r2SCAN run on MnZr2N3 (Immm) finished: shear modulus = 141 GPa, Young's modulus = 356 GPa
r²SCAN+rVV10 run on CaGeN (P4/nmm) finished: formation energy = -0.84 eV/atom